DFT results

NiPtSi2 (Pmc21) (at 10 GPa) was studied in PBEsol, where its cell length a equals 3.393 Å, its lattice constant b equals 5.688 Å, its lattice parameter c equals 5.269 Å, its density equals 10.12 g/cm3, its average nearest-neighbor distance equals 2.285 Å and its shortest bond length from Si to its first coordination sphere equals 2.256 Å.
Within PBEsol, Al2Sc2YN5 (Immm) is found to have a hole effective mass (harmonic mean over directions) of 0.400 m₀.
ordered PbTe0.5S0.5 (R-3m) was studied in LDA, where its formation enthalpy equals -0.53 eV/atom.
cubic SnSrO3 (Pm-3m) (-2% uniaxial strain along [001]) was studied in rigid-ion Morse (force field), where its E(ε) − E(0) equals 4.457 meV atom⁻¹ and its uniaxial stress (tension positive) equals -5.454 GPa.